Computed values

ruthenium monosilicide (Pm-3m), gallium impurity atoms dissolved, Δμi ≤ 0 and vacancy E_f ≥ 0 as the only bounds on the rich limits, no limits from other compounds | PBEsol on r2SCAN geometries (remark: the same calculation in r2SCAN missed its lab check; may not be converged with the cell's size; this route is in doubt) | activation energy for Ru-vacancy-mediated diffusion at equilibrium under Ru-rich conditions, referenced to the most stable site: 8.85 eV | activation energy for Si-vacancy-mediated diffusion at equilibrium under Ru-rich conditions, referenced to the most stable site: 1.99 eV | activation energy for Ru-vacancy-mediated diffusion at equilibrium under Si-rich conditions, referenced to the most stable site: 6.08 eV | activation energy for Si-vacancy-mediated diffusion at equilibrium under Si-rich conditions, referenced to the most stable site: 2.91 eV
RuTi (Pm-3m), niobium impurity atoms dissolved, Δμi ≤ 0 and vacancy E_f ≥ 0 as the only bounds on the rich limits, no limits from other compounds | optB86b-vdW on r2SCAN geometries (remark: the same calculation in r2SCAN missed its lab check; this route is in doubt) | activation energy for Ru-vacancy-mediated diffusion at equilibrium under Ru-rich conditions, referenced to the most stable site: 8.75 eV | activation energy for Ru-vacancy-mediated diffusion at equilibrium under Ti-rich conditions, referenced to the most stable site: 5.23 eV
Ru2Al3 (I4/mmm), dissolved Mg, rich limits set by the pure elements or spontaneous vacancies, ignoring other compounds | RPBE on r2SCAN geometries (remark: the same calculation in r2SCAN missed its lab check; this route is in doubt) | activation energy for Ru-vacancy-mediated diffusion at equilibrium under Ru-rich conditions, referenced to the most stable site: 6.65 eV | activation energy for Al-vacancy-mediated diffusion at equilibrium under Ru-rich conditions, referenced to the most stable site: 2.63 eV | activation energy for Ru-vacancy-mediated diffusion at equilibrium under Al-rich conditions, referenced to the most stable site: 3.25 eV | activation energy for Al-vacancy-mediated diffusion at equilibrium under Al-rich conditions, referenced to the most stable site: 4.84 eV